Computed values

Crystal & System & Theory & Remark & AR_↑ [fΩ m²] & Spin-down channel area-specific resistance [fΩ m²] \\
\hline
bcc Mo(110) / 9 atomic planes of O-terminated monoclinic MoO2(010) / hcp Ru(0001) junction & bottom/middle/top, surface cell ratio 23:6:27, ε$_{max}$ = 4%, in-plane rotation of close-packed rows between adjacent crystals 5° (lower interface), 24° (upper interface) & PBEsol + Landauer transport & the same calculation in r2SCAN missed its lab check on sharp joins of pure metals; an idealized interface; a layer is distorted or partly rebuilt; its magnetic state is unsure; a lower structure may exist & 6.73 & 6.73 \\
Mn substituting for Al at the Σ5 (310)[001] symmetric tilt grain boundary in CsCl-type RuAl & 1.18 solute atoms per nm² & r2SCAN + Landauer transport & this method missed its lab check on pure metals' clean boundaries; what a magnetic solute adds depends strongly on the functional; may not be converged & 4.94 & 4.82 \\
Mn-doped Σ9 (114)[1-10] symmetric tilt grain boundary in fcc Cu & taking the place of copper atoms, 3.69 solute atoms per square nanometre & LDA + Landauer transport & the same calculation in r2SCAN missed its lab check on pure metals' clean boundaries; a lower structure may exist; what a magnetic solute adds depends strongly on the functional; may not be converged & 0.299 & 0.714 \\
θ-CuAl$_{2}$ symmetric tilt grain boundary (101)[010] with substitutional Co on Al sites & 4.34 solute atoms/nm² & PBEsol + Landauer transport & the same calculation in r2SCAN missed its lab check on pure metals' clean boundaries; a lower structure of the clean boundary exists; what a magnetic solute adds depends strongly on the functional; the functionals differ on the solute's moment; may not be converged; its magnetic state is unsure & 1.81 & 1.81 \\